Simulation summary

orthorhombic TiTaCu5Pt intermetallic (Pmm2, orthorhombic) (biaxially strained by -2.4% in the (001) plane) was studied in WC, where its density of states within about 0.2 eV of the Fermi energy equals 0.653 states/eV per atom.

Within HSE06+D3(BJ), triclinic C6H16O14 (P-1, triclinic) (under biaxial strain of -1.5% in the (001) plane, other dimensions fixed) is found to have a calculated direct band gap of 7.094 eV and a hole effective mass (harmonic mean over directions) of 1.698 m0.